PET-MAD-S 1.6+D3(BJ) (machine-learned potential) predicts that SnSiO4 in P21/c, No. 14 has a volume of 9.7 Å³/atom. PET-MAD-S 1.6 (machine-learned potential) predicts that BeCuN in P21/c, No. 14 has a volume of 9.9 Å³/atom. GGA-PBE predicts that Mn2SeTe in P-6m2 has a volume of 21.1 Å³/atom. PET-OMat-S (machine-learned potential) predicts that B3BiAsSb in P3m1, No. 156 has a volume of 17.8 Å³/atom.